Calculated properties

Calculations on TiCr2NbO8 (space group C222, no. 21) with r2SCAN yield a ΔHf of -2.7 eV atom⁻¹.
Calculations on Sc2FeAl4Ga2 (space group I4/mmm, no. 139) with MS-PBEl yield a ΔHf of -0.4 eV atom⁻¹.
Calculations on Mo2Pt2Se5Te3 (space group Pm, no. 6) with rev-vdW-DF2 yield a ΔHf of -0.2 eV atom⁻¹.
Calculations on Cd3Dy (space group I4/mmm) with PBEsol yield a ΔHf of -0.3 eV atom⁻¹.
With mBEEF, we obtain for Hf4Fe3Co (space group Pmmm) (remark: doubtful: it includes the strain energy of another functional's geometry) a ΔHf of -0.4 eV atom⁻¹.
With SCAN+rVV10, we obtain for Ga2S2ClI (space group Pmm2) (remark: doubtful: it includes the strain energy of another functional's geometry) a ΔHf of -0.8 eV atom⁻¹.
Calculations on Sc6ZnS2 (space group P-62m) with PBEsol yield a ΔHf of -0.8 eV atom⁻¹.
Calculations on PbMoSe3Te (space group Pm, no. 6) with LDA yield a ΔHf of -0.2 eV atom⁻¹.
Calculations on Os2Au5Si (space group Pbam, no. 55) with optB86b-vdW (remark: doubtful: it includes the strain energy of another functional's geometry) yield a ΔHf of 0.3 eV atom⁻¹.
Calculations on GeSc2Te4 (space group I-4, no. 82) with PBEsol yield a ΔHf of -0.6 eV atom⁻¹.
Calculations on Ba2ScBiO6 (space group Fm-3m, no. 225) with LDA (remark: doubtful: it includes the strain energy of another functional's geometry) yield a ΔHf of -2.8 eV atom⁻¹.
With HSE06, we obtain for MgFeRh4Al2 (space group P4/mmm, no. 123) a ΔHf of -1.0 eV atom⁻¹.
Calculations on cubic perovskite lead metastannate with LDA yield a ΔHf of -1.6 eV atom⁻¹.
With PET-OMat-S (machine-learned potential), we obtain for D0a TaNi3 a ΔHf of -0.4 eV atom⁻¹.
With rev-vdW-DF2, we obtain for SnGe2C (space group P3m1) a ΔHf of 1.1 eV atom⁻¹.
With r2SCAN+rVV10, we obtain for CoCu6Al7 (space group P2/m, no. 10) a ΔHf of -0.3 eV atom⁻¹.